{"formula": "ordered Sr₁.₅Ca₀.₅MnO₄", "sg": "P4mm", "xc": "r²SCAN+U and HSE06", "highest LO frequency of the IR-active modes [cm⁻¹]": 779}
{"formula": "ScCrS₃", "sg": "R3̄", "case": "absolute temperature 600 K", "xc": "DFT (r2SCAN)", "lattice thermal conductivity κL of an individual 100 nm crystallite along the a axis [W/(m K)]": 3.1, "intragranular κ_lat along the b axis (grain size 100 nm) [W/(m K)]": 3.1, "lattice contribution to the thermal conductivity along c within one grain of size 100 nm [W/(m K)]": 3.8}